First-principles data

α-cristobalite SiO2(101) with 4.9 Si-H per nm², etch step (*O)3SiH + HF(g) → (*O)3SiF + H2(g) (HF replacing H), computational cell spanning 1.63 nm² in the surface plane by HSE06-D3(BJ)//r2SCAN+rVV10 with a CCSD(T) cluster correction (remark: r2SCAN+rVV10 missed its lab check on barriers) → E_a (from the adsorbed state) 1.74 eV, transition-state energy minus the sum of the isolated reactant energies 1.51 eV, backward barrier from the surface-bound products 3.02 eV